First-principles data

compound	symmetry	system	functional	remark	result
IrSi (iridium monosilicide)	No. 62	freestanding 1.26 nm (001) film, [100] transport at 300 K, 16 atomic layers, two Si-terminated surfaces with an as-cut outer Si–Ir interlayer distance of 0.89 Å	DFT-r2SCAN	not checked against measurements	ballistic conductance per unit width at E − EF = -0.2 eV 3.86 G₀/nm; ballistic conductance per unit width at E − EF = -0.1 eV 3.26 G₀/nm; ballistic conductance per unit width at E − EF = +0.1 eV 3.27 G₀/nm; ballistic conductance per unit width at E − EF = +0.2 eV 3.54 G₀/nm
Ru2Al3	I4/mmm	free-standing 1.43 nm thick (001) film, 10 atomic layers, both faces Al-terminated and cut 1.26 Å above the next Ru layer, 300 K, current along [010]	PBEsol + non-self-consistent spin-orbit coupling on rescaled r2SCAN geometries	not checked against measurements	ballistic Landauer conductance per width 9.07 G₀/nm; ballistic conductance per unit area 0.493 ×10¹⁵ S/m²; conductance per unit cross section relative to bulk in the ballistic limit 1.00; conductivity normalised by its bulk value at the same constant τ 1.12
TaN (tantalum nitride)	No. 225	freestanding 0.88 nm (100) film, at 300 K, for charge transport in the [001] direction in a slab of 4 atomic planes	RPBE on rescaled r2SCAN geometries	not checked against measurements	ballistic conductance per unit width at E − EF = -0.2 eV 14.1 G₀/nm; ballistic conductance per unit width at E − EF = -0.1 eV 14.3 G₀/nm; ballistic conductance per unit width at E − EF = +0.1 eV 14.7 G₀/nm; ballistic conductance per unit width at E − EF = +0.2 eV 15.0 G₀/nm
Au (gold)	No. 225	freestanding 0.71 nm (111) film, 3 layers of atoms, upper face decorated with ordered oxygen adatoms (6.8 nm⁻²), J ∥ [1-21], T = 300 K	PBEsol on rescaled r2SCAN geometries	not checked against measurements; partly reconstructed from the ideal cut	ballistic Landauer conductance per width 5.02 G₀/nm; ballistic conductance per unit area 0.550 ×10¹⁵ S/m²; conductance per unit cross section relative to bulk in the ballistic limit 0.622; conductivity normalised by its bulk value at the same constant τ 0.463; ballistic conductance normalised by that of the bare film for the same transport direction 0.598
HfSi2 (hafnium disilicide)	No. 63	freestanding 1.82 nm (001) film, at 300 K, for charge transport in the [100] direction in a slab of 10 atomic planes	RPBE on rescaled r2SCAN geometries	not checked against measurements	ballistic Landauer conductance per width 6.12 G₀/nm; ballistic conductance per unit area 0.258 ×10¹⁵ S/m²; conductance per unit cross section relative to bulk in the ballistic limit 0.681; conductivity normalised by its bulk value at the same constant τ 0.458
Rh (rhodium)	No. 225	freestanding 2.96 nm (110) film, at 300 K, for charge transport in the [001] direction in a slab of 22 atomic planes	PBEsol + non-self-consistent spin-orbit coupling on rescaled r2SCAN geometries	not checked against measurements; functionals differ widely on its moments	ballistic Landauer conductance per width 51.8 G₀/nm; ballistic conductance per unit area 1.36 ×10¹⁵ S/m²; conductance per unit cross section relative to bulk in the ballistic limit 0.582; conductivity normalised by its bulk value at the same constant τ 0.350
MoP (molybdenum phosphide)	No. 187	freestanding 1.11 nm (0001) film, 7 atomic layers, Mo-terminated on both sides, ordered Cl adlayer of 5.5 atoms/nm² on the top surface, T = 300 K, transport along [11-20]	RPBE on rescaled r2SCAN geometries	not checked against measurements; the adsorbed atoms are so close that they probably repel and overlap	ballistic conductance per unit width at E − EF = -0.2 eV 9.46 G₀/nm; ballistic conductance per unit width at E − EF = -0.1 eV 9.13 G₀/nm; ballistic conductance per unit width at E − EF = +0.1 eV 7.04 G₀/nm; ballistic conductance per unit width at E − EF = +0.2 eV 7.06 G₀/nm
Os (osmium)	No. 194	freestanding 1.08 nm (0001) film, 5 layers of atoms, upper face decorated with ordered hydrogen adatoms (7.7 nm⁻²), J ∥ [1-100], T = 300 K	PBEsol + non-self-consistent spin-orbit coupling on rescaled r2SCAN geometries	not checked against measurements	ballistic conductance per unit width at E − EF = -0.2 eV 17.1 G₀/nm; ballistic conductance per unit width at E − EF = -0.1 eV 17.4 G₀/nm; ballistic conductance per unit width at E − EF = +0.1 eV 18.3 G₀/nm; ballistic conductance per unit width at E − EF = +0.2 eV 18.4 G₀/nm
TiSi2 (titanium disilicide)	No. 70	freestanding 1.24 nm (111) film, cell setting a shortest and c longest, 20 layers thick, Si termination top and bottom with the cut 0.28 Å above the next Si layer, ordered adsorbed O at 4.4 nm⁻² on the top side only, 300 K, current flowing along [1-10]	DFT-r2SCAN	not checked against measurements; partly reconstructed from the ideal cut	ballistic conductance per unit width at E − EF = -0.2 eV 7.28 G₀/nm; ballistic conductance per unit width at E − EF = -0.1 eV 6.66 G₀/nm; ballistic conductance per unit width at E − EF = +0.1 eV 6.07 G₀/nm; ballistic conductance per unit width at E − EF = +0.2 eV 5.14 G₀/nm
TaAs	I41md	free-standing 1.17 nm thick (001) film, 8 atomic layers, unlike faces with the top one Ta-terminated, with 8.4 H atoms/nm² adsorbed in an ordered layer on the top face, 300 K, current along the less conductive in-plane <100> axis	DFT-r2SCAN	not checked against measurements	ballistic conductance per unit width at E − EF = -0.2 eV 4.24 G₀/nm; ballistic conductance per unit width at E − EF = -0.1 eV 4.03 G₀/nm; ballistic conductance per unit width at E − EF = +0.1 eV 3.60 G₀/nm; ballistic conductance per unit width at E − EF = +0.2 eV 2.71 G₀/nm
WC (tungsten carbide)	No. 187	freestanding 1.28 nm (0001) film, 9 atomic layers, W-terminated on both sides, ordered H adlayer of 6.8 atoms/nm² on the top surface, T = 300 K, transport along [1-100]	PBEsol on rescaled r2SCAN geometries	not checked against measurements	ballistic conductance per unit width at E − EF = -0.2 eV 6.96 G₀/nm; ballistic conductance per unit width at E − EF = -0.1 eV 7.13 G₀/nm; ballistic conductance per unit width at E − EF = +0.1 eV 7.20 G₀/nm; ballistic conductance per unit width at E − EF = +0.2 eV 7.32 G₀/nm
PtAl	No. 198	freestanding 1.22 nm (100) film, thickness: 10 atomic layers, both terminations: Al/Pt, cut 0.92 Å above the next Al/Pt layer, top-face adsorbate: O (ordered, 4.2 atoms/nm²), T: 300 K, current: in-plane <100> axis of higher conductance	DFT-r2SCAN	not checked against measurements	ballistic Landauer conductance per width 3.78 G₀/nm; ballistic conductance per unit area 0.240 ×10¹⁵ S/m²; conductance per unit cross section relative to bulk in the ballistic limit 1.19; conductivity normalised by its bulk value at the same constant τ 0.818; ballistic conductance normalised by that of the bare film for the same transport direction 0.757
Ta2N	P-3m1	free-standing 0.71 nm thick (10-10) film, 8 atomic layers, both faces Ta-terminated and cut 0.89 Å above the next Ta layer, 300 K, current along [0001]	RPBE on rescaled r2SCAN geometries	not checked against measurements; functionals differ widely on its moments	ballistic Landauer conductance per width 7.06 G₀/nm; ballistic conductance per unit area 0.764 ×10¹⁵ S/m²; conductance per unit cross section relative to bulk in the ballistic limit 0.855; conductivity normalised by its bulk value at the same constant τ 0.401
Pt2Al3	No. 164	freestanding 3.11 nm (0001) film, [11-20] transport at 300 K, 30 atomic layers, two Al-terminated surfaces with an as-cut outer Al–Pt interlayer distance of 0.97 Å	RPBE on rescaled r2SCAN geometries	not checked against measurements	ballistic Landauer conductance per width 19.3 G₀/nm; ballistic conductance per unit area 0.475 ×10¹⁵ S/m²; conductance per unit cross section relative to bulk in the ballistic limit 1.00; conductivity normalised by its bulk value at the same constant τ 0.919
Ni (nickel)	No. 225	freestanding 1.84 nm (110) film, at 300 K, for charge transport in the [001] direction in a slab of 15 atomic planes	r2SCAN on rescaled PBEsol geometries	not checked against measurements	ballistic Landauer conductance per width 30.6 G₀/nm; ballistic conductance per unit area 1.29 ×10¹⁵ S/m²; conductance per unit cross section relative to bulk in the ballistic limit 0.764; conductivity normalised by its bulk value at the same constant τ 0.699; G↑/(G↑ + G↓) in the ballistic limit (↑ = majority spin) 36 %
ScAl	No. 221	freestanding 3.02 nm (111) film, 31 atomic planes, both outermost planes Al, [1-21] transport at 300 K	RPBE on rescaled r2SCAN geometries	not checked against measurements	ballistic Landauer conductance per width 9.62 G₀/nm; ballistic conductance per unit area 0.244 ×10¹⁵ S/m²; conductance per unit cross section relative to bulk in the ballistic limit 0.637; conductivity normalised by its bulk value at the same constant τ 0.437
RhSi (rhodium silicide)	No. 62	freestanding 0.93 nm (010) film, at 300 K, for charge transport in the [001] direction in a slab of 6 atomic planes	PBEsol + non-self-consistent spin-orbit coupling on rescaled r2SCAN geometries	not checked against measurements	ballistic conductance per unit width at E − EF = -0.2 eV 2.83 G₀/nm; ballistic conductance per unit width at E − EF = -0.1 eV 2.20 G₀/nm; ballistic conductance per unit width at E − EF = +0.1 eV 2.26 G₀/nm; ballistic conductance per unit width at E − EF = +0.2 eV 2.58 G₀/nm
TaC (tantalum carbide)	No. 225	freestanding 0.39 nm (111) film, 3 atomic planes, both outermost planes Ta, [10-1] transport at 300 K	PBEsol + non-self-consistent spin-orbit coupling on rescaled r2SCAN geometries	not checked against measurements	ballistic Landauer conductance per width 4.68 G₀/nm; ballistic conductance per unit area 0.943 ×10¹⁵ S/m²; conductance per unit cross section relative to bulk in the ballistic limit 0.873; conductivity normalised by its bulk value at the same constant τ 0.309
Cu2Al3	No. 164	freestanding 2.99 nm (0001) film, [1-100] transport at 300 K, 30 atomic layers, two Al-terminated surfaces with an as-cut outer Al–Cu interlayer distance of 0.95 Å	DFT-r2SCAN	not checked against measurements; magnetic here, unlike the bulk, perhaps spuriously; another spin state competes	ballistic Landauer conductance per width 21.2 G₀/nm; ballistic conductance per unit area 0.549 ×10¹⁵ S/m²; conductance per unit cross section relative to bulk in the ballistic limit 0.984; conductivity normalised by its bulk value at the same constant τ 0.810; G↑/(G↑ + G↓) in the ballistic limit (↑ = majority spin) 52 %
RhAl	Pm-3m	free-standing 5.05 nm thick (110) film, 24 atomic layers, 300 K, current along [001]	PBEsol + non-self-consistent spin-orbit coupling on rescaled r2SCAN geometries	not checked against measurements	ballistic Landauer conductance per width 31.2 G₀/nm; ballistic conductance per unit area 0.479 ×10¹⁵ S/m²; conductance per unit cross section relative to bulk in the ballistic limit 1.00; conductivity normalised by its bulk value at the same constant τ 0.866
NiSi (nickel monosilicide)	No. 62	freestanding 1.28 nm (100) film, 20 atomic layers thick, terminated on each side by Si 0.87 Å above the next Ni plane before relaxation, ordered top-side F adsorption at 5.4×10¹⁴ atoms/cm², [010] transport at 300 K	RPBE on rescaled r2SCAN geometries	not checked against measurements	ballistic conductance per unit width at E − EF = -0.2 eV 9.23 G₀/nm; ballistic conductance per unit width at E − EF = -0.1 eV 9.19 G₀/nm; ballistic conductance per unit width at E − EF = +0.1 eV 7.99 G₀/nm; ballistic conductance per unit width at E − EF = +0.2 eV 8.32 G₀/nm
Ti (titanium)	No. 194	freestanding 0.23 nm (0001) film, 1 monolayer, 300 K, transport along [1-100]	DFT-r2SCAN	not checked against measurements; magnetic here, unlike the bulk, perhaps spuriously	ballistic conductance per unit width at E − EF = -0.2 eV 5.02 G₀/nm; ballistic conductance per unit width at E − EF = -0.1 eV 5.09 G₀/nm; ballistic conductance per unit width at E − EF = +0.1 eV 4.89 G₀/nm; ballistic conductance per unit width at E − EF = +0.2 eV 4.73 G₀/nm
CuAl2 (copper dialuminide)	No. 140	freestanding 0.8 nm (100) film, 8 atomic layers, Al termination on both faces, as-cut d12 = 1.09 Å to the subsurface Al layer, ordered Cl overlayer on the top face, coverage 3.5 atoms nm⁻², T = 300 K, I ∥ [010]	PBEsol on rescaled r2SCAN geometries	not checked against measurements	ballistic Landauer conductance per width 8.38 G₀/nm; ballistic conductance per unit area 0.810 ×10¹⁵ S/m²; conductance per unit cross section relative to bulk in the ballistic limit 0.849; conductivity normalised by its bulk value at the same constant τ 0.707; ballistic conductance normalised by that of the bare film for the same transport direction 1.06
Al3Hf	No. 139	freestanding 1.16 nm (101) film, D0₂₂ phase, N = 13 layers, Al-terminated both sides, cut at 0.90 Å above the next Al layer, 300 K, j ∥ [010]	DFT-r2SCAN	not checked against measurements; partly reconstructed from the ideal cut	ballistic Landauer conductance per width 5.76 G₀/nm; ballistic conductance per unit area 0.383 ×10¹⁵ S/m²; conductance per unit cross section relative to bulk in the ballistic limit 0.735; conductivity normalised by its bulk value at the same constant τ 0.617